Computed values

Calculations on GeSi₃O₈ in P3₂21, #154 with r²SCAN (remark: signs depend on the cell's orientation) yield a piezo constant e11 of 0.20 C/m² and a piezo constant e14 of 0.09 C/m². Calculations on BaTe3 in P-421m with r2SCAN+rVV10 and r2SCAN (remark: signs depend on the cell's orientation) yield a piezo constant e14 of -0.02 C/m² and a piezo constant e36 of 0.09 C/m².